Computed values

1. surface reaction MoO<sub>2</sub>(C<sub>2</sub>H<sub>4</sub>)Br_ads → MoO<sub>2</sub>Br_ads + C<sub>2</sub>H<sub>4</sub>_ads over Mo(110): rev-vdW-DF2 d(Mo–C) at the transition state for the bond being cleaved 3.19 angstrom, rigid-slab imaginary frequency at the first-order saddle point, given as a positive number 77 cm⁻¹, net adsorbate charge at the transition state from Bader analysis -2.56 e, change in forward activation energy on including zero-point energy -0.02 eV
2. wurtzite-structure Al<sub>0.67</sub>Sc<sub>0.33</sub>N containing 8.33 at.% magnesium and 8.33 at.% silicon relative to total cations, relaxed lattice parameters and positions (zero stress), one Al<sub>24</sub>Sc<sub>16</sub>Si<sub>4</sub>Mg<sub>4</sub>N<sub>48</sub> SQS, no configurational averaging: r2SCAN+rVV10 (remark: not checked against measurements) a-axis length 3.270 angstrom, unit-cell dimension along the c axis 4.997 angstrom
3. monoclinic gallium sesquioxide, Fe at the Ga position (Fe<sub>Ga</sub>), charge 0, spin 5/2, on the Ga site with 6 O at a mean 2.00 Å, about Cs symmetry, nucleus: O with 3 Ga at 1.86 to 2.07 Å and 1 Fe at 2.05 Å, 2.05 Å from the atom with the most spin: HSE06 p contribution to the site's PAW-sphere spin magnetisation 0.068 electrons
4. formation of acac* and O* from CH<sub>3</sub>C(O)<sub>2</sub>CHC(CH<sub>3</sub>)O* on the (0001) surface of Ru, acac: acetylacetonate: r2SCAN+rVV10//rev-vdW-DF2 (remark: the same calculation in rev-vdW-DF2 missed its lab check) activation energy (E<sub>a</sub>) relative to the adsorbed reactant state 0.20 eV